PBEsol ΔSCF on r²SCAN+rVV10 geometries gives a C atom (in a molecule with no bond to the surface; bonded to H and 2 C; one of 5 alike) of intact adsorbed SiPh(OMe)3 on CH₃-terminated amorphous SiO₂ (4.1 Si-CH₃ nm⁻²) (θ = 0.69 nm⁻²) (remark: not checked against measurements; one small patch, and a learned potential made the glass) a core-level C 1s binding-energy shift (relative to C bonded to H and 2 C in gaseous SiPh(OMe)3, a mean over 5 such atoms) of -1.08 eV.
r²SCAN ΔSCF on r²SCAN+rVV10 geometries predicts that a C atom (bonded to 3 H and Al) of intact adsorbed AlMe2Cl on bare m-ZrO₂(1̄11) surface (θ = 0.75 nm⁻²) (remark: not checked against measurements) has a C 1s core-level shift (CLS) referenced to C coordinated by 3 H and Al in the free AlMe2Cl molecule of -1.62 eV, an initial-state term of the C 1s core-level shift versus C with 3 H and Al neighbours in AlMe2Cl vapour of -0.66 eV and a final-state (screening) contribution to the C 1s core-level shift relative to C bonded to 3 H and Al in gaseous AlMe2Cl of -0.96 eV.